DFT results

[r2SCAN] Ga1 Mg1 Sc2 [Fm-3m, No. 225]: Sc 3d orbital occupancy per atom = 2.0, E_F-referenced center of mass of the occupied Sc 3d partial DOS = -1.39 eV, Ga 4s orbital occupancy per atom = 1.3, E_F-referenced center of mass of the occupied Ga 4s partial DOS = -6.60 eV, Ga 4p orbital occupancy per atom = 3.1, E_F-referenced center of mass of the occupied Ga 4p partial DOS = -2.28 eV